Simulation summary

PBEsol predicts that Cd4Zn3HgSe4Te4 (Cm) has a calculated energy band gap of 0.00 eV.
HSE06 predicts that As substituting for Si (site 6 of 6) in SnGe3Si6 (R3m) (1 in 42) has a calculated largest eigenvalue gap in the neighborhood of the Fermi level of 0.285 eV and a calculated gap between the highest occupied and lowest unoccupied levels of 0.000 eV.